Y3Sb2S (space group P-3m1), Pb_Sb, 1 in 8 by N12 → near-Fermi-level density of states (DOS, window half-width ≈ 0.4 eV) 0.342 states/eV per atom
Ti4FeCoIn2 (space group P-1) by BEEF-vdW → near-Fermi-level density of states (DOS, window half-width ≈ 0.4 eV) 0.907 states/eV per atom